crystal, symmetry, method, result
EuMnRhGe₂, "I-4m2, No. 119", DFT (r2SCAN), cell volume per atom 18.4 A^3/atom
Li₂ScNpS₄, "P2/m, No. 10", DFT (r2SCAN), formation energy from the elements -1.94 eV per atom
TiRhIrIn, "F-43m, No. 216", DFT (r2SCAN), cell volume per atom 15.7 A^3/atom
CsF₅, "P6₃/mmc, No. 194", DFT (r2SCAN), hole effective mass along the c axis 3.4 m_0